First-principles data

SeTe (C2/m), biaxially strained by -2% in the (001) plane | r2SCAN+D3(BJ) | V/N: 29.9 Å³/atom
ScLiO2 (P63/mmc) | HSE06 hybrid DFT | m<sub>e</sub>*: 0.58 m₀
Fe<sub>2</sub>YbGe<sub>2</sub> (I4/mmm), ↑↓↑↓ spin stacking of (110) planes | HSE06 hybrid DFT | density of electronic states g(E) within roughly 0.4 eV on either side of the Fermi level: 0.223 states/eV per atom | largest single-site spin moment (m<sub>max</sub>): 3.129 Bohr magnetons | E − E<sub>FM</sub> (reference started ferromagnetic): -41.75 meV per Fe atom
Li<sub>8</sub>Pd (I4/mmm) | SG4 | calculated band-gap energy: 0.00 eV
ScKSeTe (R3m) | DFT-LDA | direction-averaged hole mass m<sub>h</sub> (harmonic mean): 0.284 m₀
Na2Pt4SeS5 (Cm) | r2SCAN meta-GGA (remark: doubtful: two programs disagree under PBEsol) | direction-averaged hole mass m<sub>h</sub> (harmonic mean): 0.962 m₀
Ag<sub>2</sub>Te<sub>3</sub> (Fdd2) | DFT (PBEsol) | calculated band-gap energy: 0.00 eV
GaInO<sub>3</sub> (Cmc2<sub>1</sub>), biaxially strained by +2% in the (010) plane | HSE06+D3 | calculated band-gap energy: 3.18 eV; vs measured: unstrained GaInO3 (β-Ga2O3 type, C2/m): band gap = 3.3 eV (approximate)